We ran hybrid DFT (HSE06) on the (110) ordered Mg₀.₅Zn₀.₅Te surface [#122] (15.5 Å thick film) and found that its surface energy σ is 0.31 J m⁻².

We ran hybrid DFT (HSE06) on In₂AlSb₃ [#36] and found that its electronic density of states near the Fermi level (within about 0.4 eV) is 0.275 states/eV per atom.

When the (001) surface of alpha-GaBr2 [Pnna] (5.0 Å film) is calculated with DFT (PBEsol), the conduction band minimum below the vacuum level is 3.48 eV.

When Ca2Ni [Pnma] is calculated with DFT (PBEsol), the minimum optical phonon frequency ω_min at the Γ point (imaginary modes negative) is 22.37 1/cm.